Computed values

| compound | symmetry | method | energy of formation [eV per atom] |
|---|---|---|---|
| RuIr2 | Cmcm | MACE-MPA-0 (machine-learned potential) | -0.02 |